First-principles data

[r²SCAN+D3(BJ)] Sn2S2SeTe (P3m1), neutral tellurium vacancy, 24-atom cell, from the pure elements (remark: doubtful: it includes the strain energy of another functional's geometry): E_form = 0.8 eV